DFT results

rutile TiO2 with 2 Al_Ti and 1 V_O per 16-f.u. cell, lowest-energy arrangement identified, coherent (110) epitaxial film on IrO2, Cm, a ≤ b in the ideal rutile setting, single-domain constant-strain response at 0 K; LDA (remark: the same calculation in r2SCAN+rVV10 missed its lab check; the rutile cell can't hold a distortion that may lower it; for one orientation of the dopants; the cell is polar, so this may be a frozen ferroelectric's response; undoped rutile TiO2 comes out much too soft); mean static permittivity: 68.4; static permittivity normal to the film: 47.8; static permittivity along a: 66.7; static permittivity along b: 66.7; static permittivity along c: 71.8
La-substituted polar orthorhombic ZrO2 with La on 12.5% of cation sites and 3.12% of the O sites vacant to compensate it, unstressed, disorder represented by a single Zr28La4O62 quasirandom cell; HSE06 (remark: the polar phase is strongly distorted); mean static permittivity (at fixed strain): 29.7; static permittivity along the long axis a (at fixed strain): 23.5; static permittivity along b (at fixed strain): 30.7; static permittivity along the polar axis c (at fixed strain): 34.9
RP-structured Ca3Ti2O7, (001) film at +2% biaxial strain, space group Cmc21, the ideal Ruddlesden-Popper cell's axes a ≤ b, single domain at 0 K and fixed strain; r2SCAN+rVV10 with PBEsol's Born charges and ε∞ (remark: this method missed its lab check; the cell is polar, so this may be a frozen ferroelectric's response); mean static permittivity: 51.4; static permittivity normal to the film: 22.7; static permittivity along a: 65.8; static permittivity along b: 65.8; static permittivity along c: 22.7
rutile-phase TiO2 containing 1 Mg and 2 Ta in place of Ti atoms per 16 formula units, energetically preferred among the configurations studied, no residual stress, space group No. 8 (Cm), a ≤ b (ideal rutile host axes), monodomain at 0 K with strain held fixed; LDA (remark: the same calculation in r2SCAN+rVV10 missed its lab check; the rutile cell can't hold a distortion that may lower it; functionals disagree on how polar it is; the cell is polar, so this may be a frozen ferroelectric's response; undoped rutile TiO2 comes out much too soft); mean static permittivity: 240; static permittivity along a: 140; static permittivity along b: 140; static permittivity along c: 439
polar orthorhombic (Pca21) ZrO2 with La on 3.12% of the cation sites, Y on 3.12% of the cation sites and compensating vacancies on 1.56% of the O sites, stress-free, one quasi-random Zr30LaYO63 cell; PBEsol; mean static permittivity (at fixed strain): 26.8; static permittivity along the long axis a (at fixed strain): 23.1; static permittivity along b (at fixed strain): 28.3; static permittivity along the polar axis c (at fixed strain): 29.0
rs-MgO (16-f.u. supercell, 2 Mg replaced with Be), one quasi-random cell, (111) film clamped to the lattice of NbN, space group P1, pseudocubic axes a ≤ b ≤ c, single domain at 0 K and fixed strain; LDA (remark: the same calculation in r2SCAN+rVV10 missed its lab check; r2SCAN+rVV10 misses the rise in permittivity seen in real (Be,Mg)O films); mean static permittivity: 12.2; static permittivity normal to the film: 11.8; static permittivity along a: 11.6; static permittivity along b: 11.8; static permittivity along c: 13.1
perovskite-phase SrTiO3 with Nb occupying 1 of the Ti sites and N occupying 1 of the O sites in 4 formula units, stress-free P4 cell, most stable ordering found, pseudocubic frame with a ≤ b ≤ c, single-domain state at 0 K, strain held fixed; LDA (remark: the same calculation in r2SCAN+rVV10 missed its lab check; functionals disagree on whether it's polar; the cell is polar, so this may be a frozen ferroelectric's response; omits the quantum motion that keeps real SrTiO3 non-polar); mean static permittivity: 196; static permittivity along a: 265; static permittivity along b: 265; static permittivity along c: 56.7
Ta,N-codoped t-HfO2 (P42/nmc) with 12.5% Ta on the cation sublattice and 6.25% N on the anion sublattice, unstressed, disorder represented by a single Hf28Ta4O60N4 quasirandom cell; r2SCAN (remark: the same calculation in r2SCAN+rVV10 missed its lab check; the tetragonal cell is distorted, and is tetragonal only on average); mean static permittivity (at fixed strain): 37.3; lowest principal static permittivity (at fixed strain): 18.9; middle principal static permittivity (at fixed strain): 32.9; highest principal static permittivity (at fixed strain): 60.2
monoclinic P21/c-phase HfO2 containing Si on 6.25% of the cation sites, with the dopants filling one cation plane and then the adjacent one, normal to the polar phase's c axis, Hf30Si2O64 cell at its equilibrium lattice parameters; r2SCAN+rVV10; mean static permittivity (at fixed strain): 17.0; lowest principal static permittivity (at fixed strain): 14.4; middle principal static permittivity (at fixed strain): 17.2; highest principal static permittivity (at fixed strain): 19.6
monoclinic (P21/c) HfO2 with Gd on 6.25% of the cation sites and Ta on 6.25% of the cation sites, stress-free, one quasi-random Hf28Gd2Ta2O64 cell; LDA; mean static permittivity (at fixed strain): 18.1; lowest principal static permittivity (at fixed strain): 14.6; middle principal static permittivity (at fixed strain): 18.9; highest principal static permittivity (at fixed strain): 20.8
monoclinic ZrO2 (P21/c) missing 1.56% of its O atoms, with the resulting vacancies uncompensated, lattice-matched to the (001) plane of the polar phase at +2% biaxial strain, in its own lowest-energy orientation, Zr32O63 supercell; PBEsol (remark: not checked against measurements); mean static permittivity (at fixed strain): 20.4; static permittivity normal to the film (at fixed strain, with its long axis in the film's plane and its twofold axis in the film's plane): 23.4; mean optical permittivity: 5.50; lowest principal static permittivity (at fixed strain): 17.1; middle principal static permittivity (at fixed strain): 20.7; highest principal static permittivity (at fixed strain): 23.4
RP-structured Sr2TiO4, (001) film clamped to the lattice of LaNiO3, space group I4/mmm, the ideal Ruddlesden-Popper cell's axes a ≤ b, single domain at 0 K and fixed strain; LDA (remark: the same calculation in r2SCAN+rVV10 missed its lab check); mean static permittivity: 35.5; static permittivity normal to the film: 21.6; static permittivity along a: 42.4; static permittivity along b: 42.4; static permittivity along c: 21.6
Y-doped tetragonal (P42/nmc) HfO2 with Y on 6.25% of cation sites and compensating vacancies on 1.56% of O sites, lattice-matched to the polar phase's (111) plane under 0% biaxial strain, own minimum-energy orientation, cation disorder from a single Hf30Y2O63 SQS; LDA (remark: the same calculation in r2SCAN+rVV10 missed its lab check); mean static permittivity (at fixed strain): 41.5; static permittivity normal to the film (at fixed strain, with its fourfold axis at about 55° to the film's normal): 32.6; lowest principal static permittivity (at fixed strain): 20.1; middle principal static permittivity (at fixed strain): 38.1; highest principal static permittivity (at fixed strain): 66.3
rutile TiO2 with 2 Y_Ti and 1 V_O per 8-f.u. cell, lowest-energy arrangement identified, coherent (110) epitaxial film on IrO2, Cm, a ≤ b in the ideal rutile setting, single-domain constant-strain response at 0 K; PBEsol (remark: the same calculation in r2SCAN+rVV10 missed its lab check; the rutile cell is partly reconstructed; functionals disagree on how polar it is; for one orientation of the dopants; the cell is polar, so this may be a frozen ferroelectric's response; undoped rutile TiO2 comes out much too soft); mean static permittivity: 50.3; static permittivity normal to the film: 16.1; static permittivity along a: 25.1; static permittivity along b: 32.1; static permittivity along c: 93.6
Zn-doped tetragonal (P42/nmc) Hf0.5Zr0.5O2 with Zn on 3.12% of cation sites and compensating vacancies on 1.56% of O sites, lattice-matched to the polar phase's (111) plane under -2% biaxial strain, own minimum-energy orientation, cation disorder from a single Zr16Hf15ZnO63 SQS; r2SCAN (remark: the same calculation in r2SCAN+rVV10 missed its lab check; the tetragonal cell is distorted, and is tetragonal only on average); mean static permittivity (at fixed strain): 29.8; static permittivity normal to the film (at fixed strain, with its fourfold axis at about 55° to the film's normal): 28.3; lowest principal static permittivity (at fixed strain): 17.6; middle principal static permittivity (at fixed strain): 33.0; highest principal static permittivity (at fixed strain): 38.9
(Ge, Ti) co-doped monoclinic ZrO2 (P21/c) with 3.12% Ge and 3.12% Ti on the cation sites, unstressed, disorder represented by a single Zr30GeTiO64 quasirandom cell; r2SCAN+rVV10; mean static permittivity (at fixed strain): 20.5; lowest principal static permittivity (at fixed strain): 16.7; middle principal static permittivity (at fixed strain): 21.0; highest principal static permittivity (at fixed strain): 23.7
perovskite SrTiO3 with 3 Sn for Ti in 8 formula units, one quasi-random cell, stress-free, space group P1, pseudocubic axes a ≤ b ≤ c, single domain at 0 K and fixed strain; r2SCAN+rVV10 with PBEsol's Born charges and ε∞ (remark: this method missed its lab check; a very soft mode makes the permittivity uncertain along one axis; functionals disagree over twofold along one direction; functionals disagree on how polar it is; the cell is polar, so this may be a frozen ferroelectric's response; omits the quantum motion that keeps real SrTiO3 non-polar); mean static permittivity: 92.9; static permittivity along a: 112; static permittivity along b: 124; static permittivity along c: 43.6
Ta,N-codoped t-Hf0.5Zr0.5O2 (P42/nmc) with 3.12% Ta on the cation sublattice and 1.56% N on the anion sublattice, unstressed, disorder represented by a single Zr16Hf15TaO63N quasirandom cell; r2SCAN+rVV10 (remark: this method missed its lab check; functionals disagree widely); mean static permittivity (at fixed strain): 66.2; lowest principal static permittivity (at fixed strain): 18.2; middle principal static permittivity (at fixed strain): 79.3; highest principal static permittivity (at fixed strain): 101.2
polar orthorhombic (Pca21) HfO2 with Ti on 6.25% of the cation sites, (111) film, equibiaxial strain +2%, one SQS realization, cell contents Hf30Ti2O64; r2SCAN+rVV10 (remark: not checked against measurements); mean static permittivity (at fixed strain): 25.7; static permittivity normal to the film (at fixed strain): 23.8; mean optical permittivity: 4.83; static permittivity along the long axis a (at fixed strain): 21.4; static permittivity along b (at fixed strain): 27.9; static permittivity along the polar axis c (at fixed strain): 27.8
tetragonal P42/nmc phase of HfO2 with Si on 6.25% of the cation sublattice and charge-uncompensated vacancies on 1.56% of the O sublattice, unstressed, disorder represented by a single Hf30Si2O63 quasirandom cell; r2SCAN+rVV10 (remark: this method missed its lab check; the tetragonal cell is distorted, and is tetragonal only on average); mean static permittivity (at fixed strain): 40.3; lowest principal static permittivity (at fixed strain): 19.2; middle principal static permittivity (at fixed strain): 40.8; highest principal static permittivity (at fixed strain): 60.9
Ba-doped tetragonal (P42/nmc) Hf0.5Zr0.5O2 with Ba on 3.12% of cation sites and compensating vacancies on 1.56% of O sites, lattice-matched to the polar phase's (001) plane under +1% biaxial strain, own minimum-energy orientation, cation disorder from a single Zr16Hf15BaO63 SQS; LDA (remark: the same calculation in r2SCAN+rVV10 missed its lab check; the tetragonal cell is distorted, and is tetragonal only on average); mean static permittivity (at fixed strain): 34.9; static permittivity normal to the film (at fixed strain, with its fourfold axis in the film's plane): 38.0; lowest principal static permittivity (at fixed strain): 27.8; middle principal static permittivity (at fixed strain): 38.1; highest principal static permittivity (at fixed strain): 38.7
Sc-substituted polar orthorhombic ZrO2 with Sc on 6.25% of cation sites and 1.56% of the O sites vacant to compensate it, (111) film, equibiaxial strain +2%, one SQS realization, cell contents Zr30Sc2O63; LDA (remark: not checked against measurements); mean static permittivity (at fixed strain): 28.0; static permittivity normal to the film (at fixed strain): 27.5; mean optical permittivity: 5.43; static permittivity along the long axis a (at fixed strain): 22.3; static permittivity along b (at fixed strain): 29.2; static permittivity along the polar axis c (at fixed strain): 32.5
monoclinic ZrO2, space group P21/c, with Si substituted on 6.25% of the cation sublattice, lattice-matched to the polar phase's (111) plane under +3% biaxial strain, own minimum-energy orientation, cation disorder from a single Zr30Si2O64 SQS; PBEsol (remark: not checked against measurements); mean static permittivity (at fixed strain): 22.2; static permittivity normal to the film (at fixed strain, with its long axis at about 55° to the film's normal, its twofold axis at about 55° to the film's normal and the normal within its obtuse angle): 21.8; mean optical permittivity: 5.33; lowest principal static permittivity (at fixed strain): 17.9; middle principal static permittivity (at fixed strain): 23.8; highest principal static permittivity (at fixed strain): 25.0
phosphorus-doped monoclinic Hf0.5Zr0.5O2, S.G. P21/c, cation-site fractions 12.5% P and 3.12% compensating vacancies, unstressed, disorder represented by a single Zr14Hf13P4O64 quasirandom cell; r2SCAN; mean static permittivity (at fixed strain): 20.0; lowest principal static permittivity (at fixed strain): 16.9; middle principal static permittivity (at fixed strain): 18.8; highest principal static permittivity (at fixed strain): 24.2
P21/c Hf0.5Zr0.5O2 with 12.5% of the cations replaced by Sc, charge-balanced by O vacancies at 3.12% site concentration, lattice-matched to the polar phase's (001) plane under -2% biaxial strain, own minimum-energy orientation, cation disorder from a single Hf14Zr14Sc4O62 SQS; LDA (remark: not checked against measurements); mean static permittivity (at fixed strain): 16.9; static permittivity normal to the film (at fixed strain, with its long axis along the film's normal and its twofold axis in the film's plane): 15.1; mean optical permittivity: 5.07; lowest principal static permittivity (at fixed strain): 14.9; middle principal static permittivity (at fixed strain): 17.6; highest principal static permittivity (at fixed strain): 18.2
Y:ZrO2 (polar Pca2_1, 12.5% cation substitution, adjacent cation planes ⊥ a filled in sequence, compensating vacancies on 3.12% of O sites), Zr28Y4O62 cell at its equilibrium lattice parameters; HSE06 (remark: the polar phase is strongly distorted); mean static permittivity (at fixed strain): 31.0; mean optical permittivity: 4.53; static permittivity along the long axis a (at fixed strain): 22.6; static permittivity along b (at fixed strain): 33.4; static permittivity along the polar axis c (at fixed strain): 36.9
P21/c HfO2 with 6.25% of the cations replaced by Sr, charge-balanced by O vacancies at 3.12% site concentration, lattice-matched to the polar phase's (001) plane under -2% biaxial strain, own minimum-energy orientation, cation disorder from a single Hf30Sr2O62 SQS; LDA (remark: not checked against measurements); mean static permittivity (at fixed strain): 17.6; static permittivity normal to the film (at fixed strain, with its long axis along the film's normal and its twofold axis in the film's plane): 15.1; mean optical permittivity: 4.92; lowest principal static permittivity (at fixed strain): 14.7; middle principal static permittivity (at fixed strain): 17.6; highest principal static permittivity (at fixed strain): 20.5
polar orthorhombic (Pca21) ZrO2 with Nb on 6.25% of the cation sites and N on 3.12% of the anion sites, stress-free, one quasi-random Zr30Nb2O62N2 cell; HSE06; mean static permittivity (at fixed strain): 26.3; static permittivity along the long axis a (at fixed strain): 21.1; static permittivity along b (at fixed strain): 28.3; static permittivity along the polar axis c (at fixed strain): 29.4
m-HfO2 (P21/c), pinned to the (001) surface mesh of the polar phase at 0% biaxial strain, own lowest-energy film orientation; PBEsol (remark: not checked against measurements); mean static permittivity (at fixed strain): 18.3; static permittivity normal to the film (at fixed strain, with its long axis along the film's normal and its twofold axis in the film's plane): 15.2; mean optical permittivity: 4.98; lowest principal static permittivity (at fixed strain): 14.9; middle principal static permittivity (at fixed strain): 19.4; highest principal static permittivity (at fixed strain): 20.4
polar orthorhombic (Pca21) HfO2 with Gd on 3.12% of the cation sites and F on 1.56% of the anion sites, stress-free, one quasi-random Hf31GdO63F cell; LDA; mean static permittivity (at fixed strain): 21.0; static permittivity along the long axis a (at fixed strain): 18.9; static permittivity along b (at fixed strain): 23.1; static permittivity along the polar axis c (at fixed strain): 21.0
P21/c ZrO2 with 12.5% of the cations replaced by Bi, charge-balanced by O vacancies at 3.12% site concentration, unstressed, disorder represented by a single Zr28Bi4O62 quasirandom cell; HSE06; mean static permittivity (at fixed strain): 21.7; lowest principal static permittivity (at fixed strain): 18.3; middle principal static permittivity (at fixed strain): 22.0; highest principal static permittivity (at fixed strain): 24.9
anatase TiO2 co-doped with 1 Ga and 1 P on Ti sites per 8 formula units, most stable of the configurations tested, unstressed P1 structure, axes as in ideal anatase with a ≤ b, single-domain constant-strain values at 0 K; r2SCAN+rVV10 with PBEsol's Born charges and ε∞ (remark: this method missed its lab check); mean static permittivity: 29.2; static permittivity along a: 36.9; static permittivity along b: 35.0; static permittivity along c: 15.8